Simulation summary

Crystal & Case & Theory & Remark & Thermochemical threshold energy at 0 K [eV] \\
\hline
dissociative electron attachment to the pyridine complex WOCl₄(C5H5N) in the gas phase yielding WOCl₃(C5H5N)⁻ and a neutral Cl atom & py: pyridine & r²SCAN-D4//ωB97X-D3(BJ) & not checked against measurements & 0.57 \\